Relaxed structures from a DFT study of interstitial Be at the perfect screw dislocation in Si (Fd-3m)

They can include metastable forms and reference structures, such as a clean host or a free molecule. Learned potentials proposed many of the starting structures, and made any amorphous part.

The defect in the dipole's cell (BeSi576, charge +1, net moment 1 μB), relaxed in r2SCAN:
577
Lattice="20.3435 -18.8596 1.9249 19.8426 18.8596 -1.9245 0 0 15.3992" pbc="T T T"
Si 28.888 9.816 -0.953
Si 13.284 8.967 -0.69
Si 26.654 9.076 -0.73
Si 13.279 6.611 -0.626
Si 15.504 9.772 -0.552
Si 24.412 13.011 -0.573
Si 17.762 5.877 -0.459
Si 24.432 5.93 -0.527
Si 19.973 9.04 -0.491
Si 22.193 9.846 -0.533
Si 15.505 12.13 -0.52
Si 22.189 12.204 -0.483
Si 19.979 6.684 -0.448
Si 17.724 12.932 -0.444
Si 17.79 3.523 -0.319
Si 17.705 15.287 -0.314
Si 19.915 16.104 -0.292
Si 13.57 -0.452 0.049
Si 15.735 0.364 -0.028
Si 39.063 0.385 0.007
Si 19.853 18.456 -0.047
Si 5.598 0.442 0.08
Si 24.651 -3.495 0.397
Si 13.504 -2.811 0.36
Si 28.808 0.501 0.426
Si 5.488 2.787 0.357
Si 34.547 3.46 0.365
Si 26.88 -2.69 0.545
Si 11.319 -3.701 0.644
Si 32.301 2.69 0.567
Si 7.719 3.51 0.607
Si 11.307 -6.021 0.719
Si 7.711 5.885 0.702
Si 29.146 -6.664 0.839
Si 29.997 6.677 0.871
Si 30.017 9.036 0.926
Si 9.055 -6.684 1.045
Si 9.926 6.654 1.049
Si 9.926 9.018 0.969
Si 31.359 -5.889 1.18
Si 27.749 6.002 1.179
Si 12.161 9.764 1.188
Si 25.543 9.852 1.242
Si 31.357 -3.507 1.286
Si 12.204 2.678 1.349
Si 27.72 3.68 1.286
Si 14.409 5.844 1.345
Si 25.545 12.216 1.302
Si 6.764 -2.663 1.378
Si 16.631 6.645 1.44
Si 23.319 6.71 1.409
Si 16.626 9.002 1.389
Si 23.316 9.067 1.375
Si 18.846 9.806 1.433
Si 14.381 12.914 1.391
Si 4.546 -3.486 1.5
Si 33.591 -2.795 1.53
Si 25.54 2.792 1.545
Si 14.425 3.487 1.492
Si 21.1 5.905 1.484
Si 18.84 12.161 1.475
Si 21.058 12.968 1.465
Si 10.287 -0.549 1.602
Si 18.913 2.736 1.639
Si 21.124 3.549 1.618
Si 21.032 15.322 1.604
Si 33.493 -0.45 1.852
Si 23.338 -0.383 1.918
Si 2.199 0.417 1.905
Si 12.405 0.354 1.883
Si 18.987 0.386 1.904
Si 25.508 0.434 1.853
Si 35.719 0.358 1.915
Si 16.781 -0.431 1.954
Si 6.678 -0.338 2.027
Si 19.16 -16.123 2.177
Si 21.371 -15.305 2.199
Si 21.278 -3.541 2.209
Si 16.832 -2.784 2.186
Si 21.348 -12.95 2.331
Si 19.087 -6.702 2.337
Si 21.307 -5.895 2.348
Si 14.62 -3.589 2.29
Si 23.489 -2.724 2.257
Si 35.653 2.7 2.262
Si 4.362 3.575 2.283
Si 16.879 -12.227 2.371
Si 23.567 -12.147 2.406
Si 16.871 -9.866 2.422
Si 23.566 -9.789 2.439
Si 19.095 -9.06 2.379
Si 14.631 -5.945 2.42
Si 14.649 -13.031 2.465
Si 25.791 -6.626 2.515
Si 10.155 -2.773 2.511
Si 12.411 -9.092 2.624
Si 25.786 -8.982 2.577
Si 12.416 -6.742 2.63
Si 28.042 -3.492 2.592
Si 31.141 3.513 2.598
Si 28.028 -5.862 2.705
Si 8.814 2.869 2.653
Si 31.146 5.872 2.718
Si 28.766 0.547 2.922
Si 8.712 0.563 2.93
Si 28.889 9.833 2.906
Si 7.934 -5.865 3.037
Si 11.059 5.85 3.042
Si 32.508 -6.742 3.103
Si 28.899 2.863 3.108
Si 26.659 9.078 3.147
Si 7.947 -3.496 3.155
Si 30.247 -2.769 3.235
Si 11.062 3.484 3.182
Si 13.284 6.634 3.228
Si 26.65 6.721 3.164
Si 13.278 8.996 3.162
Si 24.43 5.935 3.334
Si 15.504 9.78 3.297
Si 22.19 9.84 3.315
Si 15.5 12.137 3.327
Si 24.409 13 3.266
Si 34.718 -3.59 3.448
Si 17.755 5.869 3.388
Si 19.974 6.678 3.399
Si 19.97 9.034 3.356
Si 22.188 12.197 3.364
Si 17.719 12.939 3.407
Si 3.397 -2.718 3.482
Si 15.563 2.699 3.475
Si 17.779 3.513 3.526
Si 24.439 3.581 3.468
Si 17.699 15.294 3.539
Si 36.931 -2.787 3.551
Si 22.233 2.768 3.568
Si 19.909 16.108 3.562
Si 3.243 -0.378 3.819
Si 36.886 -0.435 3.789
Si 26.732 -0.349 3.756
Si 15.606 0.356 3.829
Si 22.289 0.418 3.831
Si 39.09 0.385 3.835
Si 19.838 18.457 3.829
Si 13.381 -0.459 3.93
Si 20.1 -0.403 3.857
Si 5.408 0.437 3.897
Si 32.485 0.367 3.876
Si 22.496 -16.093 4.098
Si 18.03 -15.344 4.132
Si 17.951 -3.57 4.125
Si 20.162 -2.755 4.104
Si 24.631 -3.492 4.246
Si 13.491 -2.803 4.208
Si 30.381 -0.56 4.178
Si 5.474 2.795 4.208
Si 34.522 3.492 4.25
Si 18.006 -12.988 4.276
Si 24.688 -12.931 4.334
Si 20.227 -12.18 4.265
Si 20.219 -9.823 4.307
Si 22.442 -9.019 4.349
Si 15.755 -6.726 4.332
Si 22.435 -6.661 4.299
Si 17.973 -5.924 4.256
Si 13.539 -12.24 4.439
Si 15.758 -9.083 4.364
Si 24.658 -5.854 4.395
Si 26.85 -2.675 4.371
Si 32.302 2.689 4.407
Si 26.911 -12.15 4.505
Si 13.539 -9.886 4.502
Si 26.91 -9.795 4.518
Si 11.259 -3.526 4.458
Si 7.659 3.685 4.493
Si 11.266 -5.9 4.555
Si 7.67 6.004 4.568
Si 29.148 -6.687 4.693
Si 30.009 6.665 4.706
Si 29.14 -9.045 4.765
Si 9.93 9.023 4.821
Si 30.017 9.026 4.772
Si 9.05 -6.664 4.904
Si 9.922 6.666 4.894
Si 31.401 -6.026 5.018
Si 27.794 5.895 5.04
Si 31.416 -3.708 5.092
Si 27.796 3.522 5.14
Si 12.161 9.768 5.065
Si 25.528 9.875 5.091
Si 6.774 -2.695 5.199
Si 12.214 2.649 5.227
Si 14.408 5.833 5.193
Si 16.627 8.999 5.236
Si 23.31 9.07 5.227
Si 25.531 12.229 5.156
Si 14.385 12.909 5.25
Si 4.553 -3.502 5.338
Si 14.433 3.471 5.346
Si 21.092 5.908 5.335
Si 16.63 6.64 5.29
Si 23.308 6.713 5.262
Si 18.849 9.805 5.281
Si 18.845 12.162 5.32
Si 21.064 12.972 5.312
Si 33.599 -2.814 5.376
Si 25.568 2.788 5.389
Si 21.043 15.328 5.449
Si 8.692 0.532 5.451
Si 18.902 2.737 5.487
Si 21.111 3.554 5.469
Si 33.668 -0.456 5.693
Si 6.573 -0.371 5.731
Si 18.967 0.385 5.731
Si 25.653 0.444 5.683
Si 16.778 -0.434 5.758
Si 23.439 -0.375 5.77
Si 2.201 0.415 5.804
Si 35.832 0.36 5.767
Si 12.303 0.324 5.877
Si 19.164 -16.126 6.02
Si 21.377 -15.314 6.043
Si 16.825 -2.785 6.026
Si 14.615 -3.594 6.134
Si 21.284 -3.532 6.064
Si 23.499 -2.718 6.116
Si 35.681 2.701 6.101
Si 4.359 3.574 6.138
Si 21.353 -12.958 6.178
Si 16.884 -12.21 6.225
Si 19.099 -9.051 6.232
Si 19.091 -6.695 6.191
Si 21.311 -5.888 6.201
Si 14.663 -13.012 6.326
Si 23.573 -12.155 6.256
Si 16.878 -9.854 6.275
Si 23.564 -9.8 6.288
Si 14.632 -5.948 6.26
Si 12.407 -9.087 6.446
Si 25.791 -9.018 6.42
Si 12.409 -6.73 6.432
Si 25.784 -6.656 6.357
Si 28.007 -3.509 6.409
Si 8.823 2.755 6.36
Si 31.118 3.487 6.442
Si 28.009 -5.875 6.546
Si 10.165 -2.882 6.505
Si 31.135 5.856 6.562
Si 30.367 -0.591 6.68
Si 28.887 9.822 6.75
Si 10.268 -0.577 6.781
Si 7.917 -5.86 6.896
Si 30.256 -2.899 6.932
Si 11.042 5.846 6.886
Si 32.509 -6.74 6.999
Si 7.917 -3.495 7.034
Si 11.03 3.478 7.005
Si 26.645 6.732 6.965
Si 13.284 8.965 7.011
Si 26.653 9.08 6.97
Si 28.909 2.761 7.073
Si 13.279 6.61 7.075
Si 15.505 9.768 7.146
Si 24.412 13.012 7.126
Si 17.761 5.877 7.241
Si 24.432 5.932 7.174
Si 19.972 9.041 7.209
Si 22.192 9.848 7.167
Si 15.508 12.124 7.175
Si 22.189 12.205 7.217
Si 34.716 -3.596 7.297
Si 3.417 -2.719 7.324
Si 15.58 2.707 7.335
Si 24.443 3.577 7.306
Si 19.978 6.685 7.253
Si 17.725 12.93 7.254
Si 36.925 -2.787 7.409
Si 22.232 2.768 7.408
Si 17.789 3.523 7.383
Si 17.707 15.285 7.383
Si 19.916 16.104 7.407
Si 32.4 0.318 7.566
Si 22.273 0.416 7.643
Si 13.572 -0.452 7.749
Si 3.375 -0.376 7.678
Si 20.071 -0.403 7.689
Si 26.652 -0.376 7.708
Si 36.881 -0.439 7.677
Si 15.736 0.365 7.672
Si 39.068 0.386 7.706
Si 19.855 18.455 7.653
Si 5.599 0.442 7.779
Si 22.49 -16.091 7.957
Si 18.046 -15.338 7.98
Si 17.941 -3.565 7.973
Si 20.152 -2.753 7.951
Si 28.77 0.535 7.965
Si 18.015 -12.984 8.122
Si 20.233 -12.179 8.111
Si 22.436 -6.665 8.148
Si 17.966 -5.921 8.106
Si 24.639 -3.508 8.095
Si 13.505 -2.811 8.059
Si 5.487 2.786 8.056
Si 34.53 3.472 8.08
Si 24.689 -12.93 8.193
Si 20.223 -9.824 8.155
Si 15.752 -9.08 8.215
Si 22.444 -9.021 8.197
Si 15.746 -6.723 8.183
Si 24.658 -5.866 8.241
Si 26.858 -2.7 8.236
Si 32.314 2.644 8.204
Si 13.525 -12.227 8.289
Si 13.524 -9.863 8.349
Si 11.32 -3.7 8.344
Si 7.719 3.51 8.306
Si 26.905 -12.131 8.403
Si 26.907 -9.781 8.395
Si 11.307 -6.019 8.419
Si 7.71 5.884 8.402
Si 29.144 -6.677 8.537
Si 29.143 -9.04 8.617
Si 30.012 6.676 8.551
Si 30.022 9.034 8.624
Si 9.055 -6.68 8.746
Si 9.925 6.652 8.75
Si 9.925 9.016 8.671
Si 31.365 -5.925 8.876
Si 27.747 3.689 8.942
Si 27.761 6.008 8.871
Si 12.161 9.759 8.893
Si 25.542 9.856 8.941
Si 31.366 -3.559 8.958
Si 12.204 2.679 9.05
Si 14.408 5.845 9.047
Si 25.544 12.219 9.002
Si 6.765 -2.664 9.079
Si 16.631 6.646 9.141
Si 23.318 6.713 9.108
Si 16.626 9.002 9.09
Si 23.316 9.069 9.075
Si 18.846 9.806 9.133
Si 14.385 12.901 9.088
Si 4.546 -3.485 9.2
Si 33.589 -2.813 9.222
Si 25.563 2.796 9.232
Si 14.424 3.487 9.194
Si 21.1 5.906 9.185
Si 18.84 12.161 9.175
Si 21.057 12.968 9.166
Si 10.287 -0.549 9.302
Si 18.914 2.737 9.342
Si 21.125 3.55 9.32
Si 21.031 15.322 9.304
Si 33.49 -0.468 9.5
Si 25.493 0.437 9.543
Si 23.33 -0.382 9.62
Si 2.201 0.417 9.605
Si 12.406 0.355 9.583
Si 18.986 0.387 9.61
Si 35.711 0.354 9.604
Si 16.78 -0.43 9.658
Si 6.678 -0.338 9.727
Si 19.165 -16.123 9.874
Si 21.374 -15.305 9.898
Si 21.277 -3.54 9.909
Si 16.832 -2.783 9.887
Si 35.67 2.698 9.946
Si 21.349 -12.95 10.03
Si 19.088 -6.7 10.037
Si 21.307 -5.894 10.048
Si 14.62 -3.588 9.99
Si 23.487 -2.723 9.955
Si 4.364 3.576 9.983
Si 16.884 -12.219 10.071
Si 23.567 -12.148 10.106
Si 16.876 -9.86 10.122
Si 23.565 -9.791 10.139
Si 19.098 -9.056 10.08
Si 14.633 -5.943 10.12
Si 14.661 -13.025 10.161
Si 25.788 -6.631 10.212
Si 10.156 -2.772 10.211
Si 31.159 3.488 10.239
Si 12.414 -9.088 10.322
Si 25.785 -8.986 10.276
Si 12.418 -6.74 10.33
Si 28.034 -3.504 10.274
Si 28.024 -5.87 10.399
Si 8.814 2.869 10.354
Si 31.156 5.851 10.396
Si 28.792 0.558 10.467
Si 8.712 0.563 10.631
Si 28.892 9.828 10.604
Si 7.935 -5.865 10.738
Si 11.059 5.85 10.743
Si 32.51 -6.75 10.809
Si 28.92 2.859 10.764
Si 26.66 9.082 10.844
Si 7.948 -3.496 10.856
Si 30.253 -2.808 10.885
Si 11.061 3.484 10.883
Si 13.283 6.635 10.932
Si 26.654 6.726 10.851
Si 13.277 8.998 10.868
Si 24.434 5.937 11.029
Si 15.504 9.78 11
Si 22.19 9.84 11.015
Si 15.5 12.136 11.03
Si 24.409 13 10.966
Si 34.722 -3.607 11.134
Si 17.755 5.87 11.089
Si 19.974 6.678 11.099
Si 19.97 9.034 11.056
Si 22.187 12.197 11.064
Si 17.718 12.939 11.108
Si 36.93 -2.792 11.247
Si 3.397 -2.718 11.182
Si 15.563 2.698 11.175
Si 17.779 3.514 11.228
Si 24.453 3.584 11.154
Si 17.697 15.294 11.238
Si 22.245 2.769 11.266
Si 19.908 16.107 11.263
Si 26.772 -0.34 11.405
Si 3.244 -0.378 11.52
Si 36.884 -0.44 11.476
Si 32.497 0.348 11.533
Si 15.605 0.356 11.531
Si 22.297 0.419 11.537
Si 39.088 0.383 11.532
Si 19.836 18.457 11.529
Si 13.38 -0.459 11.631
Si 20.105 -0.401 11.563
Si 5.409 0.437 11.598
Si 30.379 -0.587 11.726
Si 22.498 -16.093 11.798
Si 18.041 -15.344 11.831
Si 17.953 -3.568 11.827
Si 20.164 -2.753 11.806
Si 24.638 -3.486 11.94
Si 13.491 -2.803 11.909
Si 5.474 2.796 11.908
Si 34.543 3.491 11.929
Si 18.009 -12.988 11.974
Si 24.688 -12.93 12.034
Si 20.229 -12.179 11.965
Si 20.222 -9.821 12.007
Si 22.445 -9.016 12.049
Si 15.756 -6.725 12.032
Si 22.439 -6.657 11.998
Si 17.975 -5.923 11.956
Si 13.541 -12.239 12.131
Si 15.759 -9.082 12.063
Si 24.662 -5.848 12.093
Si 26.858 -2.663 12.053
Si 32.329 2.679 12.05
Si 26.911 -12.149 12.206
Si 13.54 -9.886 12.2
Si 26.911 -9.794 12.218
Si 11.259 -3.526 12.158
Si 7.659 3.686 12.193
Si 11.267 -5.9 12.255
Si 7.67 6.005 12.268
Si 29.147 -6.684 12.39
Si 30.017 6.65 12.389
Si 29.14 -9.044 12.466
Si 9.929 9.027 12.522
Si 30.021 9.016 12.469
Si 9.052 -6.667 12.605
Si 9.922 6.668 12.595
Si 31.397 -6.019 12.719
Si 27.796 5.904 12.729
Si 31.409 -3.696 12.781
Si 27.811 3.532 12.785
Si 12.158 9.779 12.768
Si 25.529 9.874 12.79
Si 6.774 -2.695 12.899
Si 12.214 2.649 12.927
Si 14.408 5.833 12.894
Si 16.627 9 12.938
Si 23.311 9.069 12.926
Si 25.531 12.227 12.856
Si 4.553 -3.502 13.038
Si 14.433 3.47 13.047
Si 21.094 5.908 13.033
Si 16.63 6.641 12.991
Si 23.311 6.713 12.958
Si 18.848 9.806 12.981
Si 18.844 12.163 13.021
Si 14.383 12.912 12.953
Si 21.064 12.972 13.013
Si 33.605 -2.84 13.062
Si 25.583 2.797 13.081
Si 21.042 15.328 13.149
Si 8.692 0.533 13.151
Si 18.905 2.737 13.185
Si 21.116 3.554 13.165
Si 33.672 -0.488 13.346
Si 6.573 -0.371 13.431
Si 18.969 0.385 13.432
Si 25.706 0.455 13.353
Si 16.779 -0.435 13.458
Si 23.476 -0.368 13.466
Si 35.832 0.347 13.459
Si 2.199 0.415 13.504
Si 12.301 0.324 13.577
Si 19.171 -16.126 13.719
Si 21.381 -15.313 13.745
Si 16.825 -2.785 13.726
Si 14.615 -3.594 13.835
Si 21.293 -3.527 13.763
Si 23.511 -2.712 13.813
Si 35.685 2.687 13.782
Si 4.36 3.576 13.839
Si 21.355 -12.956 13.878
Si 16.886 -12.21 13.923
Si 19.101 -9.049 13.932
Si 19.095 -6.692 13.891
Si 21.316 -5.884 13.9
Si 14.664 -13.014 14.019
Si 23.575 -12.152 13.956
Si 16.879 -9.853 13.974
Si 23.568 -9.794 13.988
Si 14.632 -5.949 13.96
Si 12.408 -9.09 14.143
Si 25.796 -9.01 14.12
Si 12.409 -6.732 14.132
Si 25.79 -6.645 14.057
Si 28.009 -3.486 14.098
Si 8.823 2.755 14.06
Si 31.16 3.495 14.08
Si 28.018 -5.859 14.244
Si 10.165 -2.883 14.204
Si 30.324 -0.569 14.223
Si 31.118 5.872 14.279
Si 10.267 -0.577 14.481
Si 7.918 -5.861 14.595
Si 30.262 -2.87 14.633
Si 11.042 5.847 14.585
Si 32.503 -6.724 14.705
Si 7.917 -3.496 14.734
Si 11.03 3.479 14.704
Si 26.646 6.725 14.662
Si 28.824 2.796 14.774
Si 34.713 -3.593 15.001
Si 3.416 -2.719 15.024
Be 30.617 1.479 15.013
Si 15.58 2.706 15.033
Si 24.448 3.575 15.002
Si 36.924 -2.788 15.11
Si 22.236 2.768 15.104
Si 32.466 0.248 15.257
Si 22.29 0.415 15.336
Si 3.374 -0.376 15.378
Si 20.082 -0.403 15.385
Si 26.679 -0.36 15.406
Si 36.874 -0.439 15.379
Si 20.155 -2.754 15.65
Si 22.491 -16.091 15.659
Si 18.049 -15.341 15.678
Si 17.943 -3.566 15.672
Si 18.014 -12.987 15.821
Si 20.233 -12.178 15.811
Si 22.441 -6.658 15.848
Si 17.965 -5.923 15.805
Si 24.691 -12.928 15.893
Si 20.225 -9.822 15.854
Si 15.749 -9.086 15.914
Si 22.447 -9.016 15.897
Si 15.744 -6.727 15.883
Si 24.666 -5.856 15.942
Si 13.524 -12.239 15.985
Si 13.518 -9.87 16.049
Si 26.906 -12.127 16.103
Si 26.91 -9.775 16.095
Si 29.146 -9.03 16.316
